DFT results

K2(OH)Br (space group P2_1/m, no. 11), barium-on-potassium substitution, 2e site (0.21, 0.25, 0.97) by HSE06 hybrid DFT → donor level (0/+) above E_v 4.99 eV, donor level (0/+) below E_c 0.18 eV
Sr4Se3S (space group R-3m), interstitial S by r²SCAN+rVV10 with HSE06 band edges (remark: further charges may be stable) → transition level (2-/0) above E_v 2.72 eV, transition level (2-/0) below E_c 0.37 eV
tetradymite-type Sb2Te2Se, nitrogen-on-selenium substitution by r²SCAN+rVV10 with HSE06 band edges → acceptor level (-/0) above E_v 0.00 eV, acceptor level (-/0) below E_c 0.34 eV
Hg3TeS2 (space group Cc, no. 9), vacancy on the sulfur sublattice, Wyckoff position 4a (0.39, 0.26, 0.64) by HSE06 hybrid DFT (remark: further charges may be stable) → double donor level (+/2+) above E_v 0.11 eV, double donor level (+/2+) below E_c 0.01 eV, donor level (0/+) above E_v 0.12 eV, donor level (0/+) below E_c 0.00 eV